Computed values

- TaAs2 (space group C2/m), +3% uniaxial strain along [010]: SOGGA strain-induced change in total energy 9.529 meV per atom, uniaxial stress (+ tensile, − compressive) 5.699 GPa
- Mo3S3SeTe2 (space group Cm): HSE06+D3(BJ) calculated Eg^dir 1.312 eV